Within r2SCAN+rVV10, ordered GaSb₀.₅P₀.₅ in P-4m2, tetragonal is found to have a share of the equilibrium shape on {001} of 0.0 %. Within r2SCAN+rVV10, SmCr₄Al₈ in I4/mmm, tetragonal is found to have a share of the equilibrium shape on {001} of 2.2 %. PrThN2 in P4/mmm was studied in DFT-r2SCAN, where its share of the equilibrium shape on {001} equals 32.8 %. Within DFT-r2SCAN, Nb₃P in P4₂/n, tetragonal is found to have a share of the equilibrium shape on {001} of 2.7 %. Within DFT-r2SCAN, Si3C in P-4m2 is found to have a share of the equilibrium shape on {001} of 0.0 %. Within r2SCAN+rVV10, LiTlTe₂ in I-42d, tetragonal is found to have a share of the equilibrium shape on {001} of 8 %. Within DFT-r2SCAN, PmNiSi3 in I4mm is found to have a share of the equilibrium shape on {001} of 0.1 %. Within r2SCAN+rVV10, BaAgSn₃ in I4mm, tetragonal is found to have a share of the equilibrium shape on {001} of 2.7 %.